formula, space group, case, method, result
Ba3SiO, Pnma, -, r2SCAN+rVV10, bulk elastic modulus 43 GPa
cubic Fe4 Ga1 S8, "F-43m, No. 216", "double counting: fixed, bands: pbesol, kelvin: 600", "PBEsol+DMFT at 600 K with a fixed double counting, paramagnetic", charge gap of the paramagnetic DMFT solution 0.0 eV; m*/m_DFT from DMFT 1.63; DMFT Sommerfeld coefficient Cel/T per formula unit 34.4 mJ/(mol K²); largest PM-state long-lived site magnetic moment along one axis calculated with DMFT 0.59 μB; largest instantaneous local magnetic moment along one axis from DMFT 1.82 μB
TiTe3, P21/m, no spin, r2SCAN+rVV10, formation energy -0.6 eV atom⁻¹
rhombohedral Ca2 Ni7, "R-3m, No. 166", -, r²SCAN, formation energy -0.1 eV atom⁻¹
monoclinic Co1 O6 Ru1 Zr1, "P2₁/c, No. 14", -, r2SCAN+U, site magnetic moment (max.) 1.35 μB; Js 0.00 T; ferromagnetic stabilization energy relative to the lowest competing magnetic order -98 meV per magnetic atom
Ga3P4, P1, -, r2SCAN+rVV10, formation energy -0.4 eV atom⁻¹
tetragonal Ir1 Pd5 Zr2(113) slab, "P4/mmm, No. 123", -, r²SCAN, work function 4.5 eV
Sc2FeRh, Fm-3m, (210) surface, r²SCAN, surface formation energy 1.6 J m-2
triclinic As14 Cs10 I2 Mo1 O3 S1(1-11) slab, "P1, No. 1", -, r2SCAN+rVV10, surface formation energy 0.2 J m-2
monoclinic F5 In1 Pd1, "P2₁/c, No. 14", -, r²SCAN, volumetric mass density 6.00 g/cm³; E_hull (compound itself excluded from the hull) 46 meV/atom; cohesive energy per atom 3.72 eV atom⁻¹
MnNbMo6S16, P-6m2, -, r²SCAN, formation energy -0.9 eV atom⁻¹
monoclinic Ge1 Y7, "C2/m, No. 12", -, r²SCAN, volume per atom 31 A^3/atom